Computed values

DFT-PBEsol gives cubic ordered Zn0.75Cd0.25Se [P-43m, no. 215] an incompressibility of 69 GPa.
PBE0@PBE gives S substituting for Te in WMoSe2Te2 [P-6m2] (1 in 8) a theoretical maximum bandgap in the neighbourhood of the Fermi energy of 1.928 eV and a theoretical ε(lowest unoccupied) − ε(highest occupied) of 1.928 eV.
r2SCAN+SOC gives tetragonal ThPTe [P4/nmm, no. 129] an atomic volume of 26.6 A^3/atom.
DFT-r2SCAN predicts that a neutral Ti vacancy in TiMoN [P3m1] (27-atom cell, from the pure elements) has an energy of formation of 3.58 eV.